[ωB97M-V/SMD//B3LYP-D4 with 12 explicit outer waters] aqueous [Ti(NH2O)(OH)(H2O)4]²⁺ ion, pentagonal bipyramidal, singlet, ligand bound by 1 O on N and 1 amine N; ligand, in any protonation state: hydroxylamine: net intrinsic atomic orbital charge of the outer-sphere water molecules = 0.66 e
[ωB97M-V/SMD//B3LYP-D4 with 12 explicit outer waters] [Ba(C4H4O6)(H2O)7](aq), bicapped square antiprismatic, singlet, ligand bound by 2 alcohol OH and 1 carboxyl O, protonated at coordinated alcohol O ×2; ligand, in any protonation state: L-tartrate: net intrinsic atomic orbital charge of the outer-sphere water molecules = 0.04 e
[ωB97M-V/SMD//B3LYP-D4 with 12 explicit outer waters] aqueous [In(C4H3O4)(OH)(H2O)4]⁺, octahedral, singlet, ligand bound by 1 carboxyl O, protonated at carboxyl O; ligand, in any protonation state: maleate: net intrinsic atomic orbital charge of the outer-sphere water molecules = 0.37 e
[ωB97M-V/SMD//B3LYP-D4 with 12 explicit outer waters] aqueous [Fe(C2H4N4)(OH)(H2O)4]²⁺ ion, octahedral, sextet, ligand bound by 1 ring N, protonated at ring N; ligand, in any protonation state: 3-amino-1,2,4-triazole: net intrinsic atomic orbital charge of the outer-sphere water molecules = 0.54 e
[ωB97M-V/SMD//B3LYP-D4 with 12 explicit outer waters] aqueous [Cd(NH2OH)2(H2O)5]²⁺ ion, pentagonal bipyramidal, singlet, ligand bound by 1 O on N and 1 amine N, protonated at O on N and amine N; ligand, in any protonation state: hydroxylamine: net intrinsic atomic orbital charge of the outer-sphere water molecules = 0.42 e
[ωB97M-V/SMD//B3LYP-D4 with 12 explicit outer waters] [MoO3(C2H2O3)]2- (solvent: water), trigonal bipyramidal, singlet, ligand bound by 1 alcohol O and 1 carboxyl O; ligand, in any protonation state: glycolate: net intrinsic atomic orbital charge of the outer-sphere water molecules = -0.45 e
[ωB97M-V/SMD//B3LYP-D4 with 12 explicit outer waters] aqueous [Ce(C2O4)(H2O)6]²⁺ ion, square antiprismatic, singlet, ligand bound by 2 carboxyl O; ligand, in any protonation state: oxalate: net intrinsic atomic orbital charge of the outer-sphere water molecules = 0.66 e
[ωB97M-V/SMD//B3LYP-D4 with 12 explicit outer waters] aqueous [Ru(C2H3O3)(H2O)4]²⁺, octahedral, doublet, ligand bound by 1 alcohol OH and 1 carboxyl O, protonated at coordinated alcohol O; ligand, in any protonation state: glycolate: net intrinsic atomic orbital charge of the outer-sphere water molecules = 0.74 e
[ωB97M-V/SMD//B3LYP-D4 with 12 explicit outer waters] [Y(C2O4)(H2O)7]⁺ in aqueous solution, tricapped trigonal prismatic, singlet, ligand bound by 2 carboxyl O; ligand, in any protonation state: oxalate: net intrinsic atomic orbital charge of the outer-sphere water molecules = 0.39 e
[ωB97M-V/SMD//B3LYP-D4 with 12 explicit outer waters] [Cr(NH3)2(H2O)4]³⁺ dissolved in water, geometry: octahedral, multiplicity: 4: net intrinsic atomic orbital charge of the outer-sphere water molecules = 0.78 e
[ωB97M-V/SMD//B3LYP-D4 with 12 explicit outer waters] [Zn(C2H4O7P2)(H2O)4]2- (solvent: water), octahedral, singlet, ligand bound by 2 phosphoryl O, protonated at alcohol O; ligand, in any protonation state: 1-hydroxyethane-1,1-diphosphonate: net intrinsic atomic orbital charge of the outer-sphere water molecules = -0.53 e
[ωB97M-V/SMD//B3LYP-D4 with 12 explicit outer waters] [WO(C2O4)(OH)2(H2O)](aq), octahedral, singlet, ligand bound by 2 carboxyl O; ligand, in any protonation state: oxalate (remark: a species often fell apart among outer waters): net intrinsic atomic orbital charge of the outer-sphere water molecules = 0.35 e
[ωB97M-V/SMD//B3LYP-D4 with 12 explicit outer waters] aqueous [Fe(CH3N5)(OH)(H2O)4]²⁺ ion, octahedral, sextet, ligand bound by 1 ring N, protonated at ring N; ligand, in any protonation state: 5-aminotetrazolate: net intrinsic atomic orbital charge of the outer-sphere water molecules = 0.58 e
[ωB97M-V/SMD//B3LYP-D4 with 12 explicit outer waters] [Mn(NH3)3(OH)(H2O)]⁺ in aqueous solution, trigonal bipyramidal, sextet: net intrinsic atomic orbital charge of the outer-sphere water molecules = -0.04 e
[ωB97M-V/SMD//B3LYP-D4 with 12 explicit outer waters] aqueous [Au(NH2OH)(H2O)]⁺, linear, singlet, ligand bound by 1 amine N, protonated at O on N; ligand, in any protonation state: hydroxylamine: net intrinsic atomic orbital charge of the outer-sphere water molecules = 0.34 e
[ωB97M-V/SMD//B3LYP-D4 with 12 explicit outer waters] [Cu(SO4)(H2O)2]− in water, T-shaped, singlet, ligand bound by 1 sulfuryl O; ligand, in any protonation state: sulfate: net intrinsic atomic orbital charge of the outer-sphere water molecules = -0.18 e
[ωB97M-V/SMD//B3LYP-D4 with 12 explicit outer waters] aqueous [Ga(NO3)(H2O)5]²⁺, octahedral, singlet, ligand bound by 1 O; ligand, in any protonation state: nitrate: net intrinsic atomic orbital charge of the outer-sphere water molecules = 0.84 e
[ωB97M-V/SMD//B3LYP-D4 with 12 explicit outer waters] [VOCl(OH)3]2- (solvent: water), trigonal bipyramidal, doublet: net intrinsic atomic orbital charge of the outer-sphere water molecules = -0.59 e
[ωB97M-V/SMD//B3LYP-D4 with 12 explicit outer waters] aqueous [La(OH)4(H2O)2]⁻, octahedral, singlet: net intrinsic atomic orbital charge of the outer-sphere water molecules = -0.57 e
[ωB97M-V/SMD//B3LYP-D4 with 12 explicit outer waters] [MoO2F3(H2O)]− in water, octahedral, spin multiplicity 1: net intrinsic atomic orbital charge of the outer-sphere water molecules = -0.07 e
[ωB97M-V/SMD//B3LYP-D4 with 12 explicit outer waters] [Ni(H2PO4)(H2O)5]⁺ in aqueous solution, octahedral, triplet, ligand bound by 1 phosphoryl O, protonated at phosphoryl O ×2; ligand, in any protonation state: phosphate: net intrinsic atomic orbital charge of the outer-sphere water molecules = 0.40 e
[ωB97M-V/SMD//B3LYP-D4 with 12 explicit outer waters] [Co(HO2)(H2O)5]⁺ in aqueous solution, octahedral, quartet, ligand bound by 1 O, protonated at O; ligand, in any protonation state: peroxide: net intrinsic atomic orbital charge of the outer-sphere water molecules = 0.30 e
[ωB97M-V/SMD//B3LYP-D4 with 12 explicit outer waters] aqueous [Hf(H2NSO3)(OH)3(H2O)2], octahedral, singlet, ligand bound by 1 sulfuryl O; ligand, in any protonation state: sulfamate: net intrinsic atomic orbital charge of the outer-sphere water molecules = -0.02 e
[ωB97M-V/SMD//B3LYP-D4 with 12 explicit outer waters] [Ni(H2PO4)2(H2O)4](aq), octahedral, triplet, ligand bound by 2 phosphoryl O, protonated at phosphoryl O ×4; ligand, in any protonation state: phosphate: net intrinsic atomic orbital charge of the outer-sphere water molecules = 0.24 e
[ωB97M-V/SMD//B3LYP-D4 with 12 explicit outer waters] [Fe(C3H2O4)(H2O)4]⁺ in aqueous solution, octahedral, sextet, ligand bound by 2 carboxyl O; ligand, in any protonation state: malonate: net intrinsic atomic orbital charge of the outer-sphere water molecules = 0.52 e
[ωB97M-V/SMD//B3LYP-D4 with 12 explicit outer waters] [Cd(C2H4O7P2)(H2O)4]2- (solvent: water), octahedral, singlet, ligand bound by 2 phosphoryl O, protonated at alcohol O; ligand, in any protonation state: 1-hydroxyethane-1,1-diphosphonate: net intrinsic atomic orbital charge of the outer-sphere water molecules = -0.71 e
[ωB97M-V/SMD//B3LYP-D4 with 12 explicit outer waters] [Ag(HSO4)(H2O)3](aq), roughly tetrahedral, singlet, ligand bound by 1 sulfuryl O, protonated at sulfuryl O; ligand, in any protonation state: sulfate: net intrinsic atomic orbital charge of the outer-sphere water molecules = 0.17 e
[ωB97M-V/SMD//B3LYP-D4 with 12 explicit outer waters] aqueous [In(NH3)3(OH)(H2O)2]²⁺, octahedral, singlet: net intrinsic atomic orbital charge of the outer-sphere water molecules = 0.28 e
[ωB97M-V/SMD//B3LYP-D4 with 12 explicit outer waters] aqueous [Zr(NO3)(OH)3(H2O)2], octahedral, singlet, ligand bound by 1 O; ligand, in any protonation state: nitrate: net intrinsic atomic orbital charge of the outer-sphere water molecules = 0.10 e
[ωB97M-V/SMD//B3LYP-D4 with 12 explicit outer waters] [Ge(C4H3O6)(OH)3]2- (solvent: water), trigonal bipyramidal, singlet, ligand bound by 1 alcohol O and 1 carboxyl O, protonated at alcohol O; ligand, in any protonation state: L-tartrate: net intrinsic atomic orbital charge of the outer-sphere water molecules = -0.55 e
[ωB97M-V/SMD//B3LYP-D4 with 12 explicit outer waters] [Ca(C2H4O7P2)(H2O)4]2- (solvent: water), octahedral, singlet, ligand bound by 2 phosphoryl O, protonated at alcohol O; ligand, in any protonation state: 1-hydroxyethane-1,1-diphosphonate: net intrinsic atomic orbital charge of the outer-sphere water molecules = -0.64 e
[ωB97M-V/SMD//B3LYP-D4 with 12 explicit outer waters] [Zn(C4H5NO4)(H2O)3](aq), octahedral, singlet, ligand bound by 1 amine N and 2 carboxyl O; ligand, in any protonation state: iminodiacetate: net intrinsic atomic orbital charge of the outer-sphere water molecules = 0.08 e